First-principles data

Zn$_2$SnO$_4$ in P4$_1$22, C interstitial; HSE06 (remark: a further charge may be stable; a lower state may be missing; this method missed its lab check); highest stable charge: 4 e; lowest stable charge: 0.00 e